Calculated properties

Calculations on BeCd4Zn3Te8 (space group Pm) with PBE+D3(BJ) yield a computed band gap of 1.35 eV.